Computed values

crystal, symmetry, system, functional, remark, result
PbS, "P21/m, #11", "Al-for-Pb substitution (6-fold site), 1 in 16", PBEsol, -, substitutional energy -0.52 eV
NbWMo2Te8, "Pm, #6", "Sb-for-Te substitution (site 7 of 8), 1 in 32", r2SCAN+D3(BJ)-ATM, doubtful: it includes the strain energy of another functional's geometry, substitutional energy 0.71 eV
Sr2CaAu2 (100) surface, "P4/mbm, #127", 12.1 Å film, HSE06, -, electron work function 2.65 eV
TaMo3S7Te, "P3m1, #156", "neutral interstitial Ta, 36-atom cell", rev-vdW-DF2, -, electronic density of states near the Fermi level (within about 0.4 eV) 0.241 states/eV per atom
In3GaP2As2, "Fmm2, #42", -, r²SCAN, -, lattice parameter a 8.320 Å; cell length b 8.349 Å; unit-cell parameter c 11.78 Å
Ir7Ga, Fm-3m, "Zn substituting for Ga, 1 in 4", r2SCAN+SOC, -, electronic density of states near the Fermi level (within about 0.4 eV) 0.808 states/eV per atom
Ca4Ir4RuAu3, "P2/m, #10", -, LDA, -, electronic density of states near the Fermi level (within about 0.4 eV) 0.705 states/eV per atom
BaAgP, P63/mmc, "(11-20) surface, 11.1 Å film", HSE06, -, average nearest-neighbor distance 2.759 Å; slab thickness between the outermost nuclei 9.003 Å; closest atom–atom distance 2.452 Å